Computed values

With PET-OMAD-S (machine-learned potential), we obtain for Na₃LiBe₄Sb₄ (space group I4mm) an isotropic shear modulus μ (Hill approximation) of 17.33 GPa, a Young's modulus (Voigt–Reuss–Hill average) of 43.65 GPa, a maximum zone-centre vibrational frequency of the computational cell of 467.7 cm⁻¹, an alloy formation enthalpy from the P4/nmm parent compounds NaBeSb and LiBeSb of 10.70 meV atom⁻¹, a Voigt-Reuss-Hill Poisson ratio ν_VRH of 0.260 and a polycrystalline P-wave velocity of 3.630 km s⁻¹.
With r²SCAN, we obtain for neutral V_Sc (site 3 of 5) in ordered Sc₃Ga₀.₂₅Al₀.₇₅ (space group P4/mmm) (32-atom cell) a density of states within about 0.4 eV of the Fermi energy of 1.238 states/eV per atom.
Calculations on V₃Mn₄Si (space group R3̄m) with PBEsol+DMFT yield a largest persistent d-electron local moment in the paramagnet of 0.304 μ_B and a largest equal-time local magnetic moment of any d shell of 1.897 μ_B.
With r²SCAN, we obtain for WReS₃Se (space group Cm) a density of states within about 0.2 eV of the Fermi energy of 0.449 states/eV per atom.
With HISS, we obtain for Hf₃Ti₂W (space group Cmmm) a computed Eg of 0.00 eV.
With LDA, we obtain for the (100) surface of LaSnSe (space group P4/nmm) (8.4 Å film) a computed Eg of 0.00 eV.
Calculations on Cu_Ge (5-fold site) in Ca₂Ir₄InGe₃ (space group C222) (1 in 9) with r²SCAN yield a density of states within about 0.4 eV of the Fermi energy of 0.389 states/eV per atom.
Calculations on a (110) film of ZrTaRu (about 11 Å thick, with Fe for the outermost Ru) with PBEsol yield an average nearest-neighbor distance of 2.596 Å, a vertical height h between the lowest and highest atoms of 9.195 Å and a minimum distance d_min from a substitution site to any atom in the rest of the slab of 2.435 Å.